First-principles data

According to r²SCAN, S_As (site 2 of 2) in Nb3TaAs2P2 (No. 5) (1-in-8 replacement) has a substitution energy E_sub of -0.8 eV.

According to SevenNet-0 (machine-learned potential), Ti_Ta in CoTa3 (No. 223) (1-in-24 replacement) has a substitution energy E_sub of -0.2 eV.

According to HSE, I substituting for S in Pb7S2Se5 (C2/m) (1 in 6) (remark: doubtful: it includes the strain energy of another functional's geometry) has a substitution energy E_sub of 0.6 eV.

At the GGA-PBEsol level, Be_Al (site 1 of 3) in Al3Ga4InAs8 (No. 6) (1-in-6 replacement) shows a substitution energy E_sub of 0.9 eV.

According to rVV10, Co_Pd in delta-Al3Pd2 (1-in-18 replacement) (remark: doubtful: it includes the strain energy of another functional's geometry) has a substitution energy E_sub of 0.6 eV.

According to r²SCAN, Mo_Fe (site 1 of 3) in Co5Fe3 (No. 99) (1-in-12 replacement) has a substitution energy E_sub of 1.5 eV.

According to r²SCAN, Mo substituting for Al in B2 RuAl (Pm-3m) (1 in 16) has a substitution energy E_sub of 0.6 eV.

According to DFT-LDA, O_N in InZr3N2 (No. 194) (1-in-12 replacement) (remark: doubtful: it includes the strain energy of another functional's geometry) has a substitution energy E_sub of -1.3 eV.

At the GGA-PBEsol level, Zn_Ga in SnGaAuZr (No. 47) (1-in-8 replacement) shows a substitution energy E_sub of 0.1 eV.

At the rev-vdW-DF2 level, Zn_Ag in stannite CdAg2GeSe4 (1-in-8 replacement) (remark: doubtful: it includes the strain energy of another functional's geometry) shows a substitution energy E_sub of -0.6 eV.

According to r²SCAN, F_C in GaTi2C MAX phase (1-in-8 replacement) (remark: doubtful) has a substitution energy E_sub of -1.2 eV.

At the r2SCAN+rVV10 level, Br_Te in kotulskite (PdTe) (1-in-16 replacement) (remark: doubtful: it includes the strain energy of another functional's geometry) shows a substitution energy E_sub of 0.0 eV.

At the GGA-PBEsol level, I_Te (5-fold site) in SnBa2Te3 (No. 2) (1-in-18 replacement) (remark: doubtful) shows a substitution energy E_sub of 0.0 eV.

At the GGA-PBEsol level, Cd substituting for Ag (site 1 of 3) in Ag6Cu (I4/mmm) (1 in 30) shows a substitution energy E_sub of -0.2 eV.

According to HSE, P_As (site 2 of 3) in Al5InN3As3 (No. 8) (1-in-9 replacement) (remark: doubtful: it includes the strain energy of another functional's geometry) has a substitution energy E_sub of -0.5 eV.

According to GGA-PBEsol, Al_Cd in HgCdMg2Se4 (No. 156) (1-in-4 replacement) (remark: doubtful) has a substitution energy E_sub of 0.2 eV.

At the PET-OMat-S (machine-learned potential) level, Ga_Si in RuMnCaSi2 (No. 119) (1-in-10 replacement) shows a substitution energy E_sub of 0.9 eV.

At the BEEF-vdW level, Nb_Bi (next to 3 S) in sulphotsumoite (Bi3Te2S) (1-in-18 replacement) (remark: doubtful: it includes the strain energy of another functional's geometry) shows a substitution energy E_sub of 0.0 eV.

According to DFT-LDA, Pb_Sn in SnHgLi2Te4 (No. 121) (1-in-4 replacement) (remark: doubtful: it includes the strain energy of another functional's geometry) has a substitution energy E_sub of 0.6 eV.

At the GGA-PBEsol level, Zn_Al (site 1 of 3) in Al6Co5Rh (No. 123) (1-in-24 replacement) shows a substitution energy E_sub of 1.1 eV.

According to WC, Cs_Ba (6-fold site) in Ba3SeO6 (No. 148) (1-in-9 replacement) (remark: doubtful: it includes the strain energy of another functional's geometry) has a substitution energy E_sub of 4.5 eV.

At the r²SCAN level, As_Mg in AlB2-type MgB2 (1-in-18 replacement) (remark: doubtful) shows a substitution energy E_sub of 2.7 eV.

According to HSE, Se substituting for O (next to 4 Ca) in Ca2Ru2O7 (I41/amd) (1 in 28) has a substitution energy E_sub of 4.2 eV.

According to mBEEF, Si_Ga in Al2GaBAs4 (No. 160) (1-in-4 replacement) (remark: doubtful) has a substitution energy E_sub of 1.5 eV.